First-principles data

ordered Cd0.5Zn0.5Se0.5Te0.5 in Pmn21, substitutional indium on the zinc site, 1 in 8 | DFT (r2SCAN) | ΔE_sub: 1.09 eV
TiCo6Si6 in P-31m, substitutional antimony on the silicon site (site 1 of 3), 1 in 18 | DFT (r2SCAN) (remark: doubtful: it includes the strain energy of another functional's geometry) | ΔE_sub: 2.36 eV